{"compound": "(11-20)-oriented AlInHgO4 surface", "space_group": "R3m", "system": "6.7 Å slab", "method": "PBEsol+D3(BJ)", "remark": "doubtful: it includes the strain energy of another functional's geometry", "surface energy σ [J m⁻²]": 1.36}
{"compound": "Mo3WS3Te5", "space_group": "Cm", "system": "neutral Mo vacancy (V_Mo) (site 1 of 3), 24-atom supercell, referenced to the pure elements", "method": "r2SCAN+rVV10", "energy of formation [eV]": 3.95}
{"compound": "(11-20)-oriented 9R-zinc sulfide surface", "space_group": "R3m", "system": "7.5 Å slab", "method": "DFT (LDA)", "electron affinity [eV]": 3.67, "lab value": "ZnS (phase not stated): electron affinity = 3.9 eV (300 K)"}
{"compound": "Sb2SeTe2", "space_group": "R-3m", "system": "two-dimensional crystal, 3-layer stack", "method": "PET-OMat-S+D3(BJ) (machine-learned potential)", "cleavage energy E_cl [J m⁻²]": 0.40}
{"compound": "(010)-oriented PdTiSi2 surface", "space_group": "Pmn21", "system": "5.7 Å slab", "method": "PBE+rVV10L", "remark": "doubtful", "DOS within ~0.2 eV of E_F [states/eV per atom]": 0.550}
{"compound": "ordered Ga0.5Al1.5O3", "space_group": "R3", "method": "DFT-r2SCAN", "remark": "doubtful: it includes the strain energy of another functional's geometry", "formation enthalpy [eV atom⁻¹]": -2.96}
{"compound": "β-germanium nitride", "method": "PBEsol+D3", "theoretical largest gap near E_F [eV]": 2.144, "theoretical energy gap between occupied and unoccupied states [eV]": 2.144}
{"compound": "PdNiIn3", "space_group": "P3m1", "method": "PET-OMat-S (machine-learned potential)", "VRH shear modulus G [GPa]": 38.37, "VRH-averaged elastic modulus E [GPa]": 100.6, "C11 [GPa]": 128.0, "C12 [GPa]": 66.68, "C13 [GPa]": 60.37, "C33 [GPa]": 175.1}
{"compound": "(100)-oriented PdCs2I6 surface", "space_group": "I4/mmm", "system": "8.9 Å slab", "method": "DFT-r2SCAN", "electron affinity [eV]": 5.06}
{"compound": "rock-salt ZrC", "space_group": "Fm-3m", "method": "DFT-PBEsol", "remark": "doubtful: it includes the strain energy of another functional's geometry", "formation enthalpy [eV atom⁻¹]": -0.93, "lab value": "formation enthalpy = -0.954 eV/atom (NaCl type, 298 K)"}
{"compound": "SnGe2", "space_group": "Imm2", "method": "DFT-PBE", "remark": "doubtful", "DOS within ~0.2 eV of E_F [states/eV per atom]": 0.058}
{"compound": "Ga2AlIn3S3Se3", "system": "two-dimensional crystal", "method": "DFT (LDA)", "remark": "doubtful", "electron affinity [eV]": 3.94}
{"compound": "VNbTaN3", "space_group": "P3m1", "method": "DFT-PBE", "DOS within ~0.4 eV of E_F [states/eV per atom]": 0.147}
{"compound": "wurtzite GaP", "space_group": "P63mc", "system": "(11-20) surface, 5.7 Å film", "method": "DFT-PBEsol", "electron affinity [eV]": 4.65, "lab value": "GaP (zincblende, F-43m): electron affinity = 3.8 eV (298 K)"}
{"compound": "Zr3GeO8", "space_group": "I-42m", "system": "In substituting for Zr (8-fold site), 1 in 6", "method": "DFT-PBEsol", "remark": "doubtful: the moment doesn't fit the electron count, so bands are partly filled on this k-mesh", "total magnetic moment per cell [μ_B]": 0.715, "largest atomic spin magnetic moment [μ_B]": 0.054}
{"compound": "InGa2As3", "space_group": "Imm2", "system": "(100) surface, 6.1 Å film", "method": "DFT-PBEsol", "surface energy σ [J m⁻²]": 0.66}
{"compound": "(11-20)-oriented InBP2 surface", "space_group": "R3m", "system": "7.4 Å slab", "method": "revPBE", "VBM depth below vacuum [eV]": 4.90}
{"compound": "tetragonal tungsten disilicide", "system": "substitutional Ga impurity at the Si site (Ga_Si), sublattice concentration 1/18", "method": "DFT-r2SCAN", "remark": "doubtful", "DOS within ~0.4 eV of E_F [states/eV per atom]": 0.156}
{"compound": "Ta3Nb3C2N4", "space_group": "C2", "method": "DFT-r2SCAN", "DOS within ~0.4 eV of E_F [states/eV per atom]": 0.229}
{"compound": "(010)-oriented ordered W0.5Mo0.5 surface", "space_group": "Cmmm", "system": "4.5 Å slab", "method": "DFT-PBE", "remark": "doubtful", "DOS within ~0.2 eV of E_F [states/eV per atom]": 1.199}
{"compound": "(11-20)-oriented B3As2Sb surface", "space_group": "P3m1", "system": "3.5 Å slab", "method": "WC", "theoretical VBM–CBM gap [eV]": 1.16}
{"compound": "ordered Hf0.5Zr0.5S2", "space_group": "Imma", "method": "PET-MAD-S 1.6 (machine-learned potential)", "formation enthalpy [eV atom⁻¹]": -1.83}
{"compound": "W3MoSi8", "space_group": "C2/m", "system": "Sn substituting for Si (site 1 of 3), 1 in 24", "method": "DFT-PBE", "DOS within ~0.4 eV of E_F [states/eV per atom]": 0.146}
{"compound": "B2 nickel monoaluminide", "space_group": "Pm-3m", "method": "DFT (LDA)", "DOS within ~0.2 eV of E_F [states/eV per atom]": 0.407, "⟨v_F⟩ [10⁵ m/s]": 7.139}